Computed values

Crystal  Symmetry  Method  Conduction-band effective mass [m_0]
CsRbInBiI6  F-43m  mBJ  0.14